Computed values

r2SCAN run on CaRhSn5 (space group P4/mmm) finished: color coordinate L* = 84, CIELAB a* = -1, b* = 0.00, C* (CIELAB color) = 1
r2SCAN+rVV10 run on CsRb2YBr6 (space group P21/c, #14) finished: Rb NQCC (absolute value) = 8.77 MHz, highest nuclear quadrupole resonance frequency of rubidium = 4.58 MHz, principal component of the electric field gradient at the yttrium site = 1.34 ×10²¹ V/m², EFG asymmetry parameter η at the Y site = 0.73